Simulation summary

Sc4Au2AgGa (R-3m), (11-20)-oriented surface, 9.5-Å-thick slab by r2SCAN meta-GGA → average DOS within approximately ±0.2 eV of the Fermi level 0.753 states/eV per atom
MgCdZnS3 (Cm), Ga substituting for Cd, 16.7% Ga by DFT-LDA (remark: doubtful: the moment doesn't fit the electron count, so bands are partly filled on this k-mesh) → net spin magnetisation per cell 0.877 Bohr magnetons, maximum atom-resolved spin moment 0.238 Bohr magnetons
MgZn2S2Te (Imm2), (100) surface, 4.0 Å film by r2SCAN meta-GGA → E_vac − E_CBM 3.06 eV
Mg6Y6Rh2Ag2ZnAu (P-6) by DFT (PBEsol) → heat of formation -0.47 eV per atom